Q: What does DFT-HSE06 give for an arsenic-on-gallium antisite paired with oxygen replacing arsenic (As(Ga)–O(As)) in gallium monoarsenide?
A: The metastable ε(0/−1) − Ev is 1.04 eV and the metastable Ec − ε(0/−1) is 0.31 eV.

Q: What does r²SCAN with HSE06 band edges give for O on Sb's site in half-Heusler VRuSb [F-43m] (in the growth that favours it most)?
A: The defect formation energy of the +1 charge state for EF at the valence band edge is 5.68 eV.

Q: What does DFT-r2SCAN give for sodium replacing copper paired with sodium replacing copper (Na(Cu)–Na(Cu)) in cuprite red copper oxide?
A: The association energy (> 0 is attractive) for Na(Cu)^0 + Na(Cu)^0 → (Na(Cu)-Na(Cu))^0 is 0.30 eV.

Q: What does DFT-r2SCAN give for the (0001) hexagonal YAgSn surface [#186] (top layer half a plane of Y, then Ag)?
A: The work function Φ is 2.2 eV.

Q: What does DD-RSH-CAM give for nickel in an interstitial position (Ni(i)) in monoclinic diarsenic triselenide [#14] (remark: further charges may be stable)?
A: The zero-phonon line for hole capture in charge state +1 is 1.62 eV, the Franck–Condon relaxation energy on hole trapping by the +1 charge state is 0.17 eV, the mean phonon energy of the q → q + 1 hole-capture transition with q = +1 is 19 meV, the S (Huang–Rhys, lower bound) for h⁺ capture at q = +1 is 9.1, the classical barrier for nonradiative hole capture in charge state +1 is 3.09 eV and the emission maximum assuming radiative hole capture by a center of charge +1 is 1.45 eV.

Task: estimate the RPA+ on HSE06's orbitals result for potassium diffusing interstitially in zinc monoxide (singly positive) (remark: this method missed its lab check).
Answer: migration energy within the (0 0 1) plane 0.40 eV

Task: estimate the DFT-r2SCAN result for the (1 1 0) cubic Ti6AuGa surface [#200] (top layer half a plane of Ti, then 2 Ti and AuGa).
Answer: magnetic moment within the atomic spheres of the uppermost Ti atoms 0.93 μ_B

Q: What does r²SCAN with HSE06 band edges give for oxygen replacing fluorine (O(F)) in monoclinic lithium tetrafluoroaurate [#15] (site (0.11, 0.1, 0.68), multiplicity 8, Wyckoff letter f)?
A: The zero-phonon line for hole capture in charge state -1 is 3.57 eV, the Franck–Condon relaxation energy on hole trapping by the -1 charge state is 0.69 eV, the mean phonon energy of the q → q + 1 hole-capture transition with q = -1 is 54 meV, the S (Huang–Rhys, lower bound) for h⁺ capture at q = -1 is 12.7, the classical barrier for nonradiative hole capture in charge state -1 is 3.02 eV and the emission maximum assuming radiative hole capture by a center of charge -1 is 2.88 eV.